Computed values

Within PBEsol ΔSCF on r2SCAN+rVV10 geometries, a surface Hf atom (bonded to 6 O, and to O of the adsorbate; 3.7 Å below the adsorbate-free surface's top heavy atom) beside reacted HCHO (turned into CH3O2 (with OH from the slab, on Hf)) on amorphous HfO2 surface with OH at an areal density of 6.7 nm⁻² (at a coverage of 0.84/nm²) (remark: its lab check passed, but had no case like this; one small patch, and a learned potential made the glass; other products may be lower; less sure for a transition metal in a compound) is found to have an EB(Hf 4f7/2) − EB(substrate Hf 4f7/2) of 0.48 eV.